DFT results

crystal & space group & theory & result \\
\hline
Ca₂Cu₃GaGe₄ & P4̄m2 & r²SCAN & mean Bader basin volume (Ca) 13.6 Å³; mean Bader basin volume (Cu) 15.8 Å³; mean Bader basin volume (Ga) 16.7 Å³; mean Bader basin volume (Ge) 21.3 Å³ \\
Rb₃Ca₂HgF₉ & P3̄m1 & r²SCAN & electron density of states mass 1.0 m_e; effective density of conduction states at 300 K 2.6e+19 per cm³; distance to the next conduction band 2.99 eV; hole mass 14 m_e; hole density of states mass 25 m_e; effective density of valence states at 300 K 3.1e+21 per cm³ \\
La3Y & Cmmm & r²SCAN & nearest neighbours (La–La) 3.69 Å; nearest neighbours (La–Y) 3.69 Å \\
CaHfRh & P4/nmm & r²SCAN & states at the Fermi level per eV per atom of its element (Ca 3d) 0.52; states at the Fermi level per eV per atom of its element (Hf 5d) 1.45; states at the Fermi level per eV per atom of its element (Rh 4d) 0.32 \\
PdCd₂Ga & P6₃/mmc & r²SCAN & absorption of a small sphere in water (400 to 700 nm) 13 μm²/μm³; absorption of a small sphere in water (700 to 1350 nm) 4.1 μm²/μm³ \\
Rb₂TeF₇ & C2/c & r²SCAN & hole mass (along b) 7.1 m_e; hole mass (at 18° from the normal to the bc plane) 23 m_e; hole mass (at 18° from c) 32 m_e \\
KTlAsSe3 & Pmmn & r2SCAN+rVV10 & states at the Fermi level 0.077 per eV per atom \\
SrRhSi₂ & R3̄m & r²SCAN & volume 20 Å³/atom \\
Fr2PbBr2Cl2 & I4/mmm & r2SCAN+rVV10 & volume 41 Å³/atom \\
Nb2NiAs & P21/m & r²SCAN & bulk modulus 206 GPa \\
mäkinenite (nickel selenide) & - & r²SCAN & plasma frequency 2.94 eV; rms Fermi velocity 3.82 ×10⁵ m/s; resistivity times mean free path 23.4 ×10⁻¹⁶ Ω m²; lowest plasma frequency 1.41 eV; highest plasma frequency 4.69 eV; resistivity times mean free path along best axis 9.67 ×10⁻¹⁶ Ω m² \\
RbLaO2 & R-3m & r²SCAN & gap slope with pressure -27.3 meV/GPa; computed gap slope with log volume 1.88 eV; computed least direct gap slope with log volume 1.88 eV; hydrostatic bulk modulus 68.9 GPa \\